DFT results

TiP-type zirconium monoarsenide by r2SCAN, with a core hole -> mean Zr 3d5/2 core-level binding energy from core-hole calculations 179.75 eV, site-to-site spread in Zr 3d5/2 binding energy (max − min) 0.00 eV